Computed values

compound; symmetry; theory; harmonic mean of the directional hole effective masses [m₀]
MgZn2S2Se; P3m1; LAK; 0.459